At the HISS level, F on O's site in amorphous Ga-Zn oxide (Ga:Zn = 5:1) (at an O site originally bonded to Ga at 1.79 Å, Ga at 1.88 Å, Ga at 1.91 Å) (remark: a learned potential made the glass; not checked against measurements; one site in one model; one of its charges may have a lower form; it settled at another place or with other bonds) shows a (+1/−1) level's depth below the conduction band minimum of 0.71 eV.